Calculated properties

* Sn$_3$S$_4$Se$_2$, 2D sheet, in-plane strain: +1%, biaxial: GGA-PBE calculated minimum vertical band gap 1.112 eV
* tetragonal indium gallium yttrium nitride (InGaY$_2$N$_4$) (I$\bar{4}$, #82), under 10 GPa: GGA-PBEsol calculated minimum vertical band gap 2.010 eV
* Ag2In2IClBr2 (P4mm): PBE0 calculated minimum vertical band gap 3.253 eV
* monoclinic GeCdZn$_4$O$_6$ (Cm, #8): DFT-LDA calculated minimum vertical band gap 1.291 eV
* monoclinic Si$_3$CO$_8$ (C2, #5), ε$_{biax}$ = +1.5% in the (001) plane, all other strains zero: PBE0@PBE calculated minimum vertical band gap 8.555 eV
* tetragonal CdHfAs$_2$O$_8$ (I$\bar{4}$m2, #119), (001) plane strained biaxially by -1.6%: GGA-PBEsol calculated minimum vertical band gap 3.140 eV
* CsPbBr2I (Pmmm): GGA-PBE calculated minimum vertical band gap 2.597 eV
* rhombohedral CuBiNCl (R3m, #160): HSE calculated minimum vertical band gap 1.514 eV
* ordered MoS0.25Se0.25Te1.5 (Pm, No. 6), ε_[010] = -0.5%, uniaxial: r²SCAN+D3(BJ) calculated minimum vertical band gap 0.727 eV
* C (Fd-3m), -1% biaxial strain in the (001) plane: GW (G0W0 from PBE) calculated minimum vertical band gap 7.382 eV; vs observed: unstrained C (diamond, Fd-3m): smallest direct gap = 7.3 eV
* trigonal indium aluminum arsenide (InAl$_5$As$_6$) (P3m1, #156): HSE06@PBE calculated minimum vertical band gap 1.841 eV
* MgSnO3 (Pm-3m): GGA-PBEsol calculated minimum vertical band gap 2.137 eV
* rhombohedral cesium germanium chloride (R3m, #160), (0001) plane strained biaxially by +1.5%: GGA-PBE calculated minimum vertical band gap 2.200 eV
* orthorhombic ordered GeSe$_{0.5}$Te$_{0.5}$ (Pmn2$_1$, #31), +1.12% shear, axes [001] and [010]: HSE06@PBE calculated minimum vertical band gap 0.975 eV
* monoclinic W$_3$MoS$_2$Se$_6$ (Pm, #6): GFN1-xTB (tight binding) calculated minimum vertical band gap 1.460 eV
* hexagonal tin carbide (SnC) (P6$_3$mc, #186): GLLB-SC calculated minimum vertical band gap 1.361 eV